First-principles data

## Mg3GaAlO6 in R3m, +1.5% uniaxial strain along [0001], other dimensions held
DFT-PBE results
electron effective mass: 0.33 m_e

## Cd4ZnS3Se2 in R3m, +0.8% biaxial strain in the (0001) plane
DFT-r2SCAN results
electron effective mass: 0.13 m_e

## Pb2ZrSnO6 (lead zirconium tin oxide) in P4/mmm, No. 123
DFT-PBE results
electron effective mass: 0.26 m_e

## BaSrHfZrO6 in P2/m, No. 10, at 8 GPa
DFT-r2SCAN results
electron effective mass: 0.51 m_e

## wurtzite magnesia in P63mc, No. 186, at 6 GPa
SCAN results
electron effective mass: 0.38 m_e

## YScSi2O7 in C2
RPBE results
electron effective mass: 2.18 m_e

## Pb2ZrTiO6 in P4mm, -1% biaxial strain in the (100) plane
GLLB-SC results
remark: doubtful
electron effective mass: 0.45 m_e

## In2GaAlO6 in P-6m2
PBEsol+D3 results
electron effective mass: 0.23 m_e